Simulation summary

At the DD-PBE0 on HSE06 geometries level, Zr_Al in 2H-AlN (charge 0, spin 1/2, about Cs symmetry, nucleus: Al with 4 N at 1.87 to 1.92 Å, 2.95 Å from the atom with the most spin, mean of 2 alike) (remark: the isotropic part lacks core polarization) shows a ²⁷Al isotropic hyperfine coupling constant of 5.28 MHz and an axial part b of the aluminum-27 hyperfine interaction (A∥ = A_iso + 2b) of -0.58 MHz.
According to DD-PBE0 on HSE06 geometries, the (Al_Si + O_N) complex in sinoite (Si2N2O) (charge +1, spin 1/2, about C1 symmetry, nucleus: Al with 2 O at 1.67 to 1.85 Å and 2 N at 1.78 to 1.90 Å, part of the defect, 1.9 Å from the atom with the most spin) (remark: the isotropic part lacks core polarization) has a ²⁷Al isotropic hyperfine coupling constant of -27.8 MHz and an axial part b of the aluminum-27 hyperfine interaction (A∥ = A_iso + 2b) of 0.73 MHz.
According to DD-PBE0 on HSE06 geometries, Rh on Al's site in α-Al2O3 (R-3c) (charge -2, spin 1, about C3 symmetry, nucleus: Al with 6 O at 1.91 to 1.93 Å, 2.66 Å from the atom with the most spin) (remark: the isotropic part lacks core polarization) has a ²⁷Al isotropic hyperfine coupling constant of -2.67 MHz and an axial part b of the aluminum-27 hyperfine interaction (A∥ = A_iso + 2b) of 0.79 MHz.
At the DD-PBE0 on HSE06 geometries level, the (Al_Hf + V_O) complex in ferroelectric orthorhombic HfO2 (charge 0, spin 1/2, on the O site with 4 Hf at a mean 2.18 Å, about C1 symmetry, nucleus: Al with 6 O at 1.91 to 2.12 Å, part of the defect, 3.77 Å from the atom with the most spin) (remark: the electron may be partly the host's own; the isotropic part lacks core polarization) shows a ²⁷Al isotropic hyperfine coupling constant of -0.73 MHz and an axial part b of the aluminum-27 hyperfine interaction (A∥ = A_iso + 2b) of 0.39 MHz.
According to PBEsol on HSE06 geometries, the (Al_C + S_C) complex in diamond (C) (charge 0, spin 1/2, about Cs symmetry, nucleus: Al with 6 C at 1.74 to 2.33 Å and 1 S at 2.01 Å, part of the defect, 2.01 Å from the atom with the most spin) (remark: the isotropic part lacks core polarization) has a ²⁷Al isotropic hyperfine coupling constant of 5.89 MHz and an axial part b of the aluminum-27 hyperfine interaction (A∥ = A_iso + 2b) of -0.17 MHz.